We ran r2SCAN+rVV10 on cubic RbCl(100) on top of zircon-type HfSiO4(110) and found that its ideal work of separation (W_sep) is 0.31 J/m², its d_min (film–substrate) is 2.64 angstrom and its interfacial dipole is -1.72 eV.
We ran HSE06 + spin-orbit coupling on the junction between AlxGa1−xP (x = 0.9375) and GaAs1−xPx (x = 0.875), strained to GaAs (001) and found that its band offset CBM(GaAs0.125P0.875) − CBM(Al0.9375Ga0.0625P) is 0.370 eV, its band offset VBM(Al0.9375Ga0.0625P) − VBM(GaAs0.125P0.875) is -0.626 eV, its calculated band gap Eg of Al0.9375Ga0.0625P is 1.870 eV and its calculated band gap Eg of GaAs0.125P0.875 is 1.615 eV.
When a crystalline Ta3Nb gate electrode on ZrO2, with 7 O/nm² at the interface is calculated with r2SCAN with HSE06 band edges (remark: a learned potential made the glass; doubtful), the p-SBH is 3.95 eV.
When cubic LaS(100) on top of orthorhombic Sr2SnS4(100) is calculated with r2SCAN+rVV10 (remark: this method failed a lab check: work of separation), the ideal work of separation (W_sep) is 1.25 J/m².
We ran r2SCAN with HSE06 band edges on a TiCu2Al/ZnSe(001) Schottky junction (remark: this method failed its lab check) and found that its n-SBH is 0.84 eV and its p-SBH is 1.45 eV.
We ran HSE06 + spin-orbit coupling on the junction between GaSb and In0.4375Al0.5625As0.125Sb0.875, strained to GaSb (001) and found that its band offset CBM(In0.4375Al0.5625As0.125Sb0.875) − CBM(GaSb) is 0.341 eV, its band offset VBM(GaSb) − VBM(In0.4375Al0.5625As0.125Sb0.875) is 0.189 eV, its calculated band gap Eg of GaSb is 0.589 eV and its calculated band gap Eg of In0.4375Al0.5625As0.125Sb0.875 is 1.119 eV.
When a Cr3Si/4H-SiC(000-1) Schottky junction is calculated with r²SCAN, the specific interface energy γi is 2.67 J/m².
When interfacial As occupying an Ge-or-Si site in the CoSi2(001)/Si0.5Ge0.5(001) contact (1.62×10¹⁴/cm²) is calculated with HSE (remark: a nearly equal site gives another shift; an idealized interface; the same calculation in r2SCAN failed its lab check), the electron Schottky barrier height shift, doped minus undoped is -0.30 eV.
When a Rh(100) contact to ML α-In2Se3 (tetrahedral In down) is calculated with r2SCAN+rVV10 with HSE06 band edges (remark: the sheet didn't stay whole; this method failed a lab check: a barrier's change between two contacts, against spectra), the n-SBH is 0.074 eV and the p-SBH is 1.464 eV.
When I41/amd YSi2(001) on I-42m Ag2ZnSnS4(001) is calculated with r2SCAN+rVV10 (remark: this method failed a lab check: work of separation), the ideal work of separation (W_sep) is 1.08 J/m².
When cubic ScS(100) on top of cubic Fe4N(100) is calculated with r2SCAN+rVV10, the ideal work of separation (W_sep) is 2.21 J/m², the d_min (film–substrate) is 2.55 angstrom and the work function of ScS minus that of Fe4N is -1.44 eV.
We ran r²SCAN on a crystalline Mo3HfC4 gate electrode on HfO2, with 7 O/nm² at the interface (remark: a learned potential made the glass; this method failed its lab check) and found that its eWF is 4.282 eV.
We ran r2SCAN+rVV10 on tetragonal InGaAs2(112) [zincblende (110)]/tetragonal AlInP2(112) [zincblende (110)] (remark: not checked against measurements) and found that its band offset VBM(InGaAs2) − VBM(AlInP2) is 0.68 eV and its band offset CBM(InGaAs2) − CBM(AlInP2) is -0.89 eV.
When cubic YSe(100) on top of tetragonal ZnGeAs2(100) is calculated with r2SCAN+rVV10, the d_min (film–substrate) is 2.87 angstrom and the interfacial dipole is -1.13 eV.
We ran r2SCAN+rVV10 on cubic RuSi(110) on top of monoclinic MgV2O6(001) and found that its ideal work of separation (W_sep) is 1.24 J/m², its d_min (film–substrate) is 1.63 angstrom and its interfacial dipole is 0.61 eV.
When Fd-3m LiZn(111) on P-3m1 La2O3(01-11) is calculated with r2SCAN+rVV10 with HSE06 band edges (remark: this method failed a lab check: a barrier's change between two metals on one substrate), the n-SBH is 1.40 eV and the p-SBH is 3.87 eV.